Simulation summary

Compound & System & Theory & Remark & (0/-2) charge transition level above the VBM of 4H-SiC [eV] \\
\hline
C on Si's site near the interface of SiO2 on 4H-SiC(1-100) & 2.7 Å into the amorphous SiO2 from interface 1, at a site bonded to 4 O & r2SCAN & one site in one model; one charge is only metastable; the same calculation in HSE06 missed its lab check & 2.88 \\